[HSE06] HfO₄V (P2/c): volume = 10.2 Å³ per atom